DFT results

Calculations on S substituting for Ni at the metastable form of the coincidence interface of NiAl(110) with N-terminated wurtzite AlN(000-1) (one solute atom per 0.93 nm², matched at 8:11 surface cells, rotated by 12.4°, AlN strained by 3.7% and -2.7%) with DFT (r2SCAN) (remark: not checked against measurements; an idealized interface, with no sites tried inside the AlN; the clean interface may be only metastable; a lower, rearranged form isn't counted; the conductor would break within itself first; the fracture surfaces are metastable) yield a free-surface segregation energy (substitutional, bulk NiAl reference, solute on the NiAl fracture face, negative = binding) of -4.74 eV.

With r2SCAN+rVV10, we obtain for a C atom (bonded to H and 2 C; C-C 1.35 to 1.50 Å) of gaseous 1-isopropylcyclopentadiene (iPrCpH) (isolated molecule) a r(C-H) of 1.08 Å.

Calculations on one HCl molecule in SiO2 glass with six Si atoms per OH group (represented by Si36O75H6) (at one cell's bottleneck, centred 0.51 Å from the nearest atom of the undisturbed glass, closest contact H to O 1.60 Å) with transition-state theory on r2SCAN+rVV10 (remark: not checked against measurements; the glass is a bond-switching model; the top is approximate, as no saddle converged; uncertain by an order of magnitude or more; a real film may be far more permeable) yield a log10 of that cell's dilute-gas permeability in mol/(m s Pa) at 200 °C of -23.3 and a log10 of that cell's dilute-gas permeability in mol/(m s Pa) at 400 °C of -20.8.

Calculations on [RuO(HO2)(O2)(OH)(H2O)] in water (trigonal bipyramidal, triplet, ligand bound by 2 O, protonated at O; ligand, in any protonation state: peroxide) with B3LYP-D4/C-PCM with no outer waters (remark: a ligand is largely a radical, so the oxidation state is only formal) yield a maximum harmonic vibrational wavenumber of 3758 1/cm.

With r2SCAN with spin–orbit coupling, we obtain for 4H-Ag (P63/mmc) (remark: not checked against measurements) a Sharvin conductance per unit area through the (0001) plane of 0.848 ×10¹⁵ S/m², a Sharvin conductance per unit area through the (10-10) plane of 0.854 ×10¹⁵ S/m², a Sharvin conductance per unit area through the (11-20) plane of 0.910 ×10¹⁵ S/m², a Sharvin conductance per unit area through the (10-11) plane of 0.858 ×10¹⁵ S/m² and an orientation-averaged ballistic conductance per unit area of 0.870 ×10¹⁵ S/m².

Calculations on the aqueous cleavage of the Hf-O bond of Hf(OH)3-OZr(OH)3 (a cluster model of doped or mixed HfO2) by HF with H3O⁺ (3 further explicit waters, etchant at 1 mol/L, its parts already together, an alternative to the lowest path found, a path on which the metal first binds the new group) with LC-ωPBE-D3(BJ)/SMD//B3LYP-D4 (remark: this method missed its lab check; the metal has fewer neighbors than in many solids, so may react far more easily than its film; the metal may hold too few waters; ωB97M-V's barriers on metals are below measured ones; forms with a further bridge, which can be much lower, were left out) yield an effective activation Gibbs energy at 25 °C (maximum rise above the lowest preceding minimum, reactants included) of 77.0 kJ/mol.

With DFT (r2SCAN), we obtain for an O atom (bonded to 2 In and 2 Zn at 1.94 to 2.42 Å) in amorphous indium gallium zinc oxide with an atomic ratio of In:Ga:Zn = 5:1:6 (defect-free, quenched sample 3) (remark: such values missed their lab check; a learned potential made the glass) a C_Q (e²qQ/h) of ¹⁷O of -2.79 MHz and a η_Q of 0.88.

With DFT (r2SCAN), we obtain for a Ga atom (neighbours O at 1.81, 1.86 and 1.87 Å; nearest metal Ga at 2.88 Å; 1.53 Å from the defect) with the most spin in its sphere at an O vacancy (charge +1; the missing O was bonded to 2 Ga and 1 Zn; nearest metals Ga at 1.5 Å, Ga at 1.8 Å, Zn at 2.0 Å, In at 3.2 Å and Zn at 3.2 Å) in amorphous indium gallium zinc oxide with an atomic ratio of In:Ga:Zn = 1:1:2 (remark: not checked against measurements; a learned potential made the glass; the structure isn't a minimum in HSE06; this method's Ga and In couplings were 30 to 70% too small in two measured radicals; the isotropic part lacks core polarization; this form is never the stable one in HSE06) an isotropic average Tr(A)/3 of the ⁶⁹Ga hyperfine tensor of 1151 MHz, a smallest-magnitude ⁶⁹Ga A-tensor principal value of 1082 MHz, a ⁶⁹Ga HFC tensor principal value of intermediate magnitude of 1083 MHz and a ⁶⁹Ga HFC tensor principal value of greatest magnitude of 1288 MHz.